Simulation summary

Q: What does DFT (PBEsol) give for Al2YLaO6 in P-3m1, trigonal (remark: doubtful: it includes the strain energy of another functional's geometry)?
A: The enthalpy of formation is -3.3 eV/atom.

Task: estimate the DFT (PBE) result for InB6Sb7 in R3m.
Answer: enthalpy of formation 0.4 eV/atom

Task: estimate the rSCAN result for lutetium(III) chloride in P63/m, hexagonal (remark: doubtful: it includes the strain energy of another functional's geometry).
Answer: enthalpy of formation -2.5 eV/atom
Experiment gives LuCl3 (C2/m) a formation enthalpy of -226 kcal/mol (298 K, critical evaluation of experiments).

Task: estimate the DFT (PBE) result for Al2Cd3O6 in R3m, rhombohedral.
Answer: enthalpy of formation -1.7 eV/atom

Task: estimate the SCAN result for AgInO in Cmme, orthorhombic (remark: doubtful: it includes the strain energy of another functional's geometry).
Answer: enthalpy of formation -0.4 eV/atom

Task: estimate the SCAN result for PbCaO2 in Pmma, orthorhombic (remark: doubtful: it includes the strain energy of another functional's geometry).
Answer: enthalpy of formation -2.1 eV/atom

Task: estimate the DFT (PBEsol) result for CuLi2AgS2 in P-6m2, hexagonal.
Answer: enthalpy of formation -0.6 eV/atom

Task: estimate the DFT (PBEsol) result for WVO5 in I4mm, tetragonal (remark: doubtful: it includes the strain energy of another functional's geometry).
Answer: enthalpy of formation -2.1 eV/atom

Q: What does DFT (PBE) give for Pb2IrMnY2 in P-4m2, tetragonal (remark: doubtful: it includes the strain energy of another functional's geometry)?
A: The enthalpy of formation is -0.3 eV/atom.

Q: What does DFT-LDA give for hafnium trichloride in P63/mcm, hexagonal (remark: doubtful: it includes the strain energy of another functional's geometry)?
A: The enthalpy of formation is -1.9 eV/atom.
When HfCl3 (phase not stated) is measured, the formation enthalpy is -778 kJ/mol.

Task: estimate the revPBE result for CuCoW8Si2 in P422, tetragonal (remark: doubtful: it includes the strain energy of another functional's geometry).
Answer: enthalpy of formation 0.0 eV/atom

Task: estimate the revPBE result for PbGaTa6 in Pm-3, cubic (remark: doubtful: it includes the strain energy of another functional's geometry).
Answer: enthalpy of formation 0.2 eV/atom

Task: estimate the PET-OMAD-S (machine-learned potential) result for ZrTa2 in Fmmm.
Answer: enthalpy of formation 0.1 eV/atom

Task: estimate the PW91 result for PbGe in F-43m, cubic.
Answer: enthalpy of formation 0.2 eV/atom

Q: What does DFT (PBEsol) give for AuAg3 in P63/mmc?
A: The enthalpy of formation is 0.0 eV/atom.

Task: estimate the DFT (PBEsol) result for MgZn7O8 in P3m1.
Answer: enthalpy of formation -1.6 eV/atom